Task: estimate the r²SCAN result for substitutional In complexed with substitutional Si in Ge (at the measured lattice, charge -1, C3v symmetry, local vibrational mode: the highest of 2, 2-fold degenerate).
Answer: harmonic wavenumber 389 cm-1, harmonic wavenumber (64-site cell, one k-point) 399 cm-1 and harmonic wavenumber (³⁰Si in place of ²⁸Si at the defect's Si) 379 cm-1

Q: What does rev-vdW-DF2 give for the band of the rock of CH3 bonded to Si (the 3rd highest in wavenumber of 3 such; one mode per cell) at the reacting site before the step O-SiMe3* + InMe3 → O-InMe2* + SiMe4 (earlier: SiMe3(NMe2) binds at O-H and loses NMe2 as HNMe2) on (101) surface of α-cristobalite SiO₂ with 4.9 Q³ silanols/nm² (computational cell 1.6 nm² in area) (remark: such values missed their lab check in r2SCAN+rVV10; less sure, as it couples to atoms that were held)?
A: The harmonic wavenumber is 659 cm-1.

Task: estimate the r²SCAN+rVV10 result for the band of the umbrella of CH3 bonded to C (6 modes per cell) at the reacting site after the step Si-H* + Mo(NtBu)2(NMe2)2 → Si-Mo(NtBu)2(NMe2)* + HNMe2 on Si(100)-(2×1), with one H on each dimer atom (1.2 nm² cell) (remark: the product may have lower forms).
Answer: harmonic wavenumber (intensity-weighted mean) 1369 cm-1 and harmonic wavenumber with D in place of H 1039 cm-1

Task: estimate the GGA-PBEsol result for the band of the C-H stretch of CH3 bonded to N (the lower in wavenumber of 2 such; one mode per cell) at the reacting site after the step SiMe3(NMe2) → SiMe3* + NMe2* on adsorbate-free β-Si₃N₄(0001) surface (computational cell 1.5 nm² in area) (remark: such values missed their lab check in r2SCAN+rVV10; the product may have lower forms).
Answer: harmonic wavenumber 2865 cm-1

Task: estimate the RPBE at r²SCAN's lattice result for a Zn substitutional on Ga complexed with a F interstitial in GaN (charge -1, Cs symmetry, local vibrational mode: the 3rd highest of 6, mostly of atoms other than the defect's F) (remark: may lie within the host's longitudinal optical band).
Answer: harmonic wavenumber 744 cm-1

Task: estimate the r²SCAN result for a P interstitial in InP (charge -1, C2 symmetry, local vibrational mode: the 3rd highest of 4 found about its light atoms, in a phonon gap) (remark: its lab check passed, but had no case like this; may depend on the cell's size and k-points).
Answer: harmonic wavenumber 259 cm-1

Task: estimate the r²SCAN+rVV10 result for the band of the bend of OH bonded to Ga and In (the 2nd highest in wavenumber of 4 such; one mode per cell) at the reacting site before the step O-H* + MoO2Cl2 → O-MoO2Cl* + HCl on amorphous InGaZnO4 with 6.9 OH per nm² (1.2 nm² cell) (remark: such values missed their lab check in r2SCAN+rVV10; one small patch, and a learned potential made the glass).
Answer: harmonic wavenumber 947 cm-1 and harmonic wavenumber with D in place of H 714 cm-1

Task: estimate the r²SCAN+rVV10 result for the band of the symmetric Al-O stretch of OH bonded to two Al (one mode per cell) at the reacting site after the step O-H* + (O)2HfCl2* → (O)3HfCl* + HCl (earlier: HfCl4 binds at O-H and loses Cl as HCl, then the grafted group loses Cl as HCl to another O-H) on hydroxylated α-Al2O3(0001), with 15.3 bridging OH per nm² (1.4 nm² cell) (remark: such values missed their lab check in r2SCAN+rVV10; the product may have lower forms; less sure, as it couples to atoms that were held).
Answer: harmonic wavenumber 648 cm-1